Formula	Space group	Method	Theoretical density [g/cm^3]	Formation energy with respect to competing phases [meV per atom]	Atomisation energy per atom [eV atom⁻¹]	Total density of states (TDOS) at E<sub>F</sub> [per eV per atom]
Ag<sub>8</sub>MoGe<sub>7</sub>Si<sub>8</sub>P<sub>24</sub>	Cm, No. 8	r²SCAN	4.19	65	3.71	0.10
Nb<sub>15</sub>C<sub>8</sub>As	Cm, No. 8	r²SCAN	7.61	170	7.14	0.31